Computed values

compound, system, functional, remark, result
"disordered RuO2 layer on Ru(0001), with 3.8 OH per nm² (a model of ruthenium's native oxide)", "reaction Ru(chd)(CO)3 → C9H7O3Ru* + H* (by C-H scission; Ru(chd)(CO)3 = tricarbonyl(1,3-cyclohexadiene)ruthenium), 1.57 nm² cell", optB88-vdW//r²SCAN+rVV10, "r2SCAN+rVV10 missed its lab check on barriers; a lower, reacted state exists; its electronic state is in doubt; one patch of a glass that a learned potential made", activation barrier from the adsorbed state 1.10 eV
amorphous HfO2 with 6.7 OH per nm², "reaction OctPO3H2 → C8H18O3P* + H* (by O-H scission; OctPO3H2 = octylphosphonic acid), 2.39 nm² cell", HSE06-D3(BJ)//r²SCAN+rVV10, r2SCAN+rVV10 missed its lab check on barriers; a lower path may exist; one patch of a glass that a learned potential made, activation barrier from the adsorbed state 0.03 eV; energy of the transition state with respect to the separated reactants -2.48 eV
bare copper(111), "reaction [C8H17O3P]H* + RuO4 → [C8H17O3P]ORuO2(OH)* at a full inhibitor layer of octylphosphonic acid (bound by OctPO3H2 → PC8H18O3* + ½ H2; 5.4 per nm²), 1.48 nm² cell", r²SCAN+rVV10, -, "q_B(reacting C, TS) from Bader charge analysis -0.07 e; q_B(reacting H, TS) from Bader charge analysis 0.40 e"
bare tungsten(110), "reaction Ru(tmm)(CO)3 → Ru(tmm)(CO)3* (between the inhibitors; Ru(tmm)(CO)3 = tricarbonyl(trimethylenemethane)ruthenium) at a full inhibitor layer of butanal (bound by butanal → C4H7O* + ½ H2; 4.0 per nm²), less one molecule per cell,, 1.48 nm² cell", rev-vdW-DF2//r²SCAN+rVV10, "not checked against measurements; the inhibitors move aside, over an unknown barrier; the top may be a constrained point on the way into the layer; the top may be too high", energy of the transition state with respect to the separated reactants 0.56 eV; activation barrier from the adsorbed state 1.29 eV
bare ruthenium(0001), "reaction TaCl5 → TaCl4* + Cl* at a full inhibitor layer of butanethiol (bound by BuSH → C4H9S* + ½ H2; 5.7 per nm²), 1.57 nm² cell, gas at 10 Pa", transition-state theory on optB88-vdW//r²SCAN+rVV10, "not checked against measurements; an unconfirmed saddle; the inhibitors move aside, over an unknown barrier; with estimated vibrations", decadic logarithm of the rate coefficient in s⁻¹ for reaction out of the adsorbed state at 400 °C -3.0
"bare Si0.5Ge0.5(100), with buckled dimers (p(2×2))", "reaction Si3H8 → Si2H5* + SiH3*, 1.22 nm² cell", r²SCAN+rVV10, this method missed its lab check on barriers; a lower path may exist; one random arrangement of the alloy, activation barrier from the adsorbed state 0.51 eV; energy of the transition state with respect to the separated reactants -0.26 eV
"amorphous Si2N2O (1.7 NH2/nm², 3.4 OH/nm², 3.4 NH/nm²)", "reaction N-H* + MoCl5 → N-MoCl4* + HCl, 1.18 nm² cell, gas at 10 Pa", transition-state theory on rev-vdW-DF2//r²SCAN+rVV10, not checked against measurements; its edge-sharing tetrahedra may be unusually reactive; one patch of a glass that a learned potential made; the adsorbed by-product has given its proton to another atom; the slab has a lower form; with estimated vibrations, "Arrhenius activation energy of the gaseous product's desorption step, 250 °C 0.72 eV; log10 of the desorption rate constant of the gaseous product in s⁻¹ at 250 °C 6.0"
bare rhodium(111), "reaction MoO2Cl2 → MoOCl2* + O* at a full inhibitor layer of butanethiol (bound by BuSH → C4H9S* + ½ H2; 7.0 per nm²), 0.99 nm² cell, gas at 10 Pa", transition-state theory on r²SCAN+rVV10, "not checked against measurements; an inhibitor lifts off the surface, over an unknown barrier; from a constrained structure, not a true saddle; includes a rearrangement of the surface; r2SCAN+rVV10's magnetism here may be an artefact; the inhibitors move aside, over an unknown barrier; with estimated vibrations", log10(ν / s⁻¹) of the reaction out of the adsorbed state at 400 °C 12.6; decadic logarithm of the rate coefficient in s⁻¹ for reaction out of the adsorbed state at 400 °C -26.5
"Ge(100)-2×1:H, with a single H on every dimer atom", "reaction Ge-H* + AsH3 → Ge-AsH2* + H2, 1.28 nm² cell", r²SCAN+rVV10, -, H-H separation at the saddle point (bond formed in the reaction) 0.89 Å; As–Ge separation at the saddle point for the bond that forms 3.04 Å; d_TS(Ge–H) of the bond cleaved in the reaction 1.94 Å; d_TS(As–H) of the bond cleaved in the reaction 1.90 Å; lower bound on the magnitude of the imaginary vibrational frequency at the transition state 691 cm-1; ZPE correction to E_TS (reference: separated reactants) -0.03 eV
wurtzite CoO(0001) with 5.7 bridging OH per nm² (a model of cobalt's native oxide), "reaction [C2H5O]* + Hf(NMe2)4 → NMe2* + [C2H5O]Hf(NMe2)3 (Hf(NMe2)4 = tetrakis(dimethylamido)hafnium) at a full inhibitor layer of ethanol (bound by EtOH + OH* → C2H5O* + H2O; 5.7 per nm²), 1.40 nm² cell, gas at 10 Pa", transition-state theory on optB88-vdW//r²SCAN+rVV10, not checked against measurements; an unconfirmed saddle; other bonds change too; this method nearly closes the oxide's gap; with estimated vibrations, "log10 of the net rate per site in s⁻¹ at 150 °C, ignoring competing reactions -21.2; log10 of the net rate per site in s⁻¹ at 250 °C, ignoring competing reactions -18.2; log10 of the net rate per site in s⁻¹ at 350 °C, ignoring competing reactions -16.1"
bare (100) face of TiN, "reaction Ru(tmm)(CO)3 → Ru(tmm)(CO)2* + CO* (Ru(tmm)(CO)3 = tricarbonyl(trimethylenemethane)ruthenium) at a full inhibitor layer of phenylphosphonic acid (bound by PhPO3H2 → PC6H6O3* + ½ H2; 4.5 per nm²), 1.78 nm² cell", optB88-vdW//r²SCAN+rVV10, "not checked against measurements; from a constrained structure, not a true saddle", "energy of the transition state with respect to the separated reactants 3.97 eV; ΔE_TS, inhibited minus uninhibited surface, each at its best site 4.54 eV"
amorphous Al2O3 with 7.2 OH per nm², "reaction acetone → acetone* (bound by its C and its O, with one of the surface's OH pulled off it and onto the C in the product's settled form), 1.11 nm² cell", HSE06-D3(BJ)//r²SCAN+rVV10, not checked against measurements; one patch of a glass that a learned potential made; the slab has a lower form, "ΔE_rxn (separated reactants → adsorbed products, surface annealed) -0.81 eV"
OH-terminated amorphous SiO2 (4.1 OH nm⁻²), "reaction C8H11O2Si* + H2O → C8H12O3Si + H* at a full inhibitor layer of trimethoxy(phenyl)silane (bound by SiPh(OMe)3 + H* → SiC8H11O2* + CH4O; 2.1 per nm²), 1.45 nm² cell, gas at 10 Pa", transition-state theory on ωB97M-V//r²SCAN+rVV10, r2SCAN+rVV10 missed its lab check on layers' densities and losses; a higher saddle may lie on the way; one patch of a glass that a learned potential made; the slab has a lower form, "log10 of the net rate per site in s⁻¹ at 150 °C, ignoring competing reactions -12.3; log10 of the net rate per site in s⁻¹ at 250 °C, ignoring competing reactions -10.0; log10 of the net rate per site in s⁻¹ at 350 °C, ignoring competing reactions -8.4; log10 of the net rate per site in s⁻¹ at 450 °C, ignoring competing reactions -7.2"
"hydroxylated m-ZrO2(-111) with 4.5 nm⁻² bridging OH, after O-H* + MoO2Br2 → O-MoO2Br* + HBr", "reaction MoO2Br* + H2 → MoHOBr(OH)*, 1.33 nm² cell", rev-vdW-DF2//r²SCAN+rVV10, not checked against measurements, "activation barrier from the adsorbed state 1.72 eV; energy of the transition state with respect to the separated reactants 1.58 eV; reaction energy before product desorption, relative to the separated reactants 0.46 eV"
hydroxylated wurtzite ZnO(0001) (5.6 bridging OH/nm²), "reaction [C4H9S]* + HfCl4 → Cl* + [C4H9S]HfCl3* at a full inhibitor layer of butanethiol (bound by BuSH + OH* → C4H9S* + H2O; 5.5 per nm²), 1.44 nm² cell, gas at 10 Pa", transition-state theory on r²SCAN+rVV10, "not checked against measurements; from a constrained structure, not a true saddle; in the adsorbed product the ligand only bridges to the surface; other bonds change too; the polar slab has an unscreened field; the top may be a constrained point on the way into the layer; the top of the way in, as none of the reaction's own was located; with estimated vibrations", base-10 logarithm of the reverse rate coefficient in s⁻¹ at 250 °C 0.2
silicon (100)-(2×1) surface in which every dimer carries one NH2 group and one hydrogen atom (NH2 always on the same side of the row), "reaction N-H* + HfCp(NMe2)3 → N-Hf(C5H5)(NMe2)2* + HNMe2 (HfCp(NMe2)3 = (cyclopentadienyl)tris(dimethylamido)hafnium), 1.18 nm² cell", r²SCAN+rVV10, not checked against measurements, "reaction energy before product desorption, relative to the separated reactants -0.83 eV; reaction energy between isolated reactants and isolated products -0.65 eV; energy required to desorb the gaseous product 0.18 eV"